HSE06 gives triclinic Bi$_4$Pb$_7$Te$_{11}$Se$_2$ (space group P$\bar{1}$, triclinic) a calculated minimum direct band gap of 1.14 eV.
Boltzmann equation in PET-OMat, on a structure that the potential relaxed and DFT didn't gives trigonal Cu$_2$YGdO$_4$ (space group P$\bar{3}$m1, trigonal) (temperature: 300) a proportion of lattice thermal conductivity due to interband phonon tunnelling at 300 K (Boltzmann transport, machine-learned interatomic potential) of 1.18 %, a four-phonon scattering rate normalized to the total rate for heat-carrying phonons at 300 K (BTE with MLP force constants) of 11.8 %, a phonon mean free path at which the normalized cumulative κ$_L$ reaches 0.5 (BTE with an MLFF, T = 300 K) of 150.6 nm, a lattice contribution to the a-axis thermal conductivity at 300 K (MLFF + BTE) of 13.31 W/m·K, a lattice thermal conductivity along the b axis at 300 K from the Boltzmann transport equation with a machine-learning potential of 13.31 W/m·K and a MLIP-based BTE lattice thermal conductivity along c at 300 K of 17.54 W/m·K.
r²SCAN+rVV10 gives the (100) surface of Sr3PbTe4 (space group Pm-3m) a γ$_{surf}$ of 0.40 J m⁻².
r²SCANh predicts that trigonal Ca$_2$H$_2$Te (space group P$\bar{3}$m1, trigonal) has a net magnetization of 0.00 μ_B/atom.
HSE06 gives Sm2B4O9 (space group P-1) a largest eigenvalue of the κ$_l$ tensor at 300 K (HSE06 + BTE) of 5.36 W/m·K.
r2SCAN gives a (1 1 1)-oriented surface of monoclinic Li$_5$SiSb$_4$ (space group C2/m, monoclinic) a γ$_{surf}$ of 0.36 J m⁻².
isotropic Eliashberg theory in r²SCAN gives hexagonal Tc$_3$Y$_2$Si (space group P6$_3$/mmc, hexagonal) (spin-orbit: if heavy) a superconducting critical temperature T$_c$ (isotropic Migdal–Eliashberg, r2SCAN, with any spin–orbit coupling correction) of 1.3 K.
r2SCAN gives Pa2Fe3Co (space group Cmcm) a bulk modulus of 132 GPa.
r²SCAN+rVV10 predicts that orthorhombic BiInCsSb$_3$ (space group Pnma, orthorhombic) has a heat of formation of -0.30 eV atom⁻¹.
r2SCAN predicts that the (110) surface of Ba2BiCdO6 (space group Fm-3m) has a work function φ of 5.21 eV.
r²SCAN+rVV10 gives a (20$\bar{2}$3)-oriented surface of hexagonal magnesium telluride (MgTe) (space group P6$_4$22, hexagonal) a γ$_{surf}$ of 0.44 J m⁻².
PBEsol predicts that a (0 0 1)-oriented surface of tetragonal In$_2$MoZr$_2$Ca (space group P4/mmm, tetragonal) has a γ$_{surf}$ of 1.01 J m⁻².
Boltzmann equation in PET-MAD, on a structure that the potential relaxed and DFT didn't predicts that Nb2SiTe4 (space group P21/c) (temperature: 300) has a proportion of lattice thermal conductivity due to interband phonon tunnelling at 300 K (Boltzmann transport, machine-learned interatomic potential) of 2.00 %, a four-phonon scattering rate normalized to the total rate for heat-carrying phonons at 300 K (BTE with MLP force constants) of 4.0 %, a phonon mean free path at which the normalized cumulative κ$_L$ reaches 0.5 (BTE with an MLFF, T = 300 K) of 90.6 nm, a lattice contribution to the a-axis thermal conductivity at 300 K (MLFF + BTE) of 12.85 W/m·K, a lattice thermal conductivity along the b axis at 300 K from the Boltzmann transport equation with a machine-learning potential of 11.81 W/m·K and a MLIP-based BTE lattice thermal conductivity along c at 300 K of 1.85 W/m·K.
HSE06 gives cubic Na$_2$KAs (space group Fm$\bar{3}$m, cubic) a calculated minimum direct band gap of 1.33 eV.
r²SCAN+DMFT at 600 K with no U on the anions and a fixed double counting gives trigonal Ga$_2$Fe$_3$Te$_3$ (space group P$\bar{3}$m1, trigonal) (double counting: fixed, bands: r2scan, kelvin: 600, wavelength: 5000) a PM-phase bandgap E$_g$ in the DMFT calculation of optical spectra of 0.0 eV, a 5000 nm optical reflectivity within DMFT of 67 %, a DMFT-calculated linear absorption coefficient for 5000 nm light of 14.2 per μm, an optical spectral weight ratio SW_DMFT/SW_band (0.5 eV cutoff) of 69 %, a flat-surface solar absorptivity calculated by DMFT of 60 % and a T$_{vis}$ of a 10 nm metal film from DMFT of 43 %.
r²SCAN+rVV10 gives wurtzite InN (space group P63mc) a heat of formation of -0.15 eV atom⁻¹. Experiment gives InN (P63mc) a formation enthalpy of -4.8 kcal/mol (298 K).